Calculated properties

r²SCAN molecular dynamics predicts that one impact of a neutral 35 eV Ar atom on NH₂- and NH-terminated a-Si₃N₄ (rearranged structure) (incident along the normal, aimed at a point 0.1 Å from the middle of the widest gap between the top atoms, on a line that passes 1.87 Å from H 2.1 Å below the top and 0.54 Å from N 3.1 Å below the top, slab at 0 K) (remark: one trajectory, not a mean; a learned potential made the glass) has a projectile–H distance of closest approach of 1.77 Å, a projectile–N distance of closest approach of 1.61 Å and a projectile–Si distance of closest approach of 1.99 Å.